formula  case  method  remark  energy of the equally strained crystal that it was cut from relative to the bulk monoclinic (P21/c) phase without strain [meV per cation]
freestanding (011)-oriented HfO2 thin film 8 cation layers thick, cut from the ferroelectric orthorhombic Pca2_1 phase  polar direction c, strained +3% along both in-plane directions, no surface passivation, sides designated by the polarization of the bulk-truncated slab  LDA on r2SCAN+rVV10 geometries  not checked against measurements  152.2
a free-standing (001) film of 6 cation layers cut from polar orthorhombic (Pca21) ZrO2  polar axis c, at +3% biaxial strain, with 1 × (OH⁻ added on the positive face and H⁺ added on the negative face) per 28 Å² cell  one-shot HSE06 on r2SCAN+rVV10 orbitals and geometries  not checked against measurements  143.3